* CaMo2O4 (space group Pnma): r2SCAN+U crystal density 5.89 g/cm3, energy relative to competing phases -45 meV atom⁻¹
* rhombohedral Sc2PS (space group R-3m, no. 166): r2SCAN meta-GGA crystal density 3.47 g/cm3, energy relative to competing phases -4 meV atom⁻¹, cohesive energy E_c 5.56 eV per atom, total DOS at the Fermi energy 0.37 per eV per atom
* tetragonal TiNb4N10 (space group P4/mmm, no. 123): r2SCAN meta-GGA crystal density 5.25 g/cm3, energy relative to competing phases 148 meV atom⁻¹, cohesive energy E_c 6.11 eV per atom, total DOS at the Fermi energy 0.35 per eV per atom
* Pb2Sb2O7 (space group Ima2): r2SCAN meta-GGA crystal density 8.24 g/cm3, energy relative to competing phases 4 meV atom⁻¹, cohesive energy E_c 4.29 eV per atom
* orthorhombic Li3ScTiV3Co5Ge5 (space group Imm2, no. 44): r2SCAN+rVV10 crystal density 6.75 g/cm3, energy relative to competing phases 51 meV atom⁻¹, cohesive energy E_c 4.52 eV per atom
* orthorhombic K2Se3 (dipotassium triselenide) (space group Cmc2_1, no. 36): r2SCAN+rVV10 crystal density 3.50 g/cm3, energy relative to competing phases -40 meV atom⁻¹, cohesive energy E_c 2.95 eV per atom; vs experiment: density 3.31 g/cm³ (directly measured, not X-ray density)
* rhombohedral Na2NiBeGa4As3 (space group R3m, no. 160): DFT (PBEsol) crystal density 4.94 g/cm3, energy relative to competing phases 17 meV atom⁻¹, total DOS at the Fermi energy 0.08 per eV per atom
* tetragonal ordered Mg0.75Hg0.25S (space group P-4m2, no. 115): r2SCAN meta-GGA crystal density 3.55 g/cm3, energy relative to competing phases 36 meV atom⁻¹, cohesive energy E_c 3.46 eV per atom